1. Ni3Sn [P6_3/mmc], (11-20) top surface, current along [0001], single crystal with fully diffuse surfaces: r2SCAN + a Boltzmann size-effect model (remark: not checked against measurements; its bulk resistivity comes from a calculation that missed its lab check) 295 K resistivity of a 5 nm-thick film 12.7 μΩ·cm, 295 K resistivity of a 10 nm-thick film 9.86 μΩ·cm, 295 K resistivity of a 20 nm-thick film 8.31 μΩ·cm
2. Ru2B3 [P6_3/mmc], (10-10) top surface, current in that plane and perpendicular to [-12-10], single crystal with fully diffuse surfaces: r2SCAN + a Boltzmann size-effect model (remark: not checked against measurements; its bulk resistivity comes from a calculation that missed its lab check) 295 K resistivity of a 5 nm-thick film 14.1 μΩ·cm, 295 K resistivity of a 10 nm-thick film 11.6 μΩ·cm, 295 K resistivity of a 20 nm-thick film 9.99 μΩ·cm
3. hcp Pb [P6_3/mmc], (10-10) top surface, current in that plane and perpendicular to [-12-10], single crystal with fully diffuse surfaces: r2SCAN + a Boltzmann size-effect model (remark: the phonons aren't converged; the lattice has imaginary phonons at 295 K in one or more functionals) 295 K resistivity of a 5 nm-thick film 30.1 μΩ·cm, 295 K resistivity of a 10 nm-thick film 27.5 μΩ·cm, 295 K resistivity of a 20 nm-thick film 26.2 μΩ·cm
4. V2B3 [Cmcm], (110) top surface, current along [001], single crystal with fully diffuse surfaces: r2SCAN + a Boltzmann size-effect model (remark: not checked against measurements; its bulk resistivity comes from a calculation that missed its lab check) 295 K resistivity of a 5 nm-thick film 19.8 μΩ·cm, 295 K resistivity of a 10 nm-thick film 15.2 μΩ·cm, 295 K resistivity of a 20 nm-thick film 12.7 μΩ·cm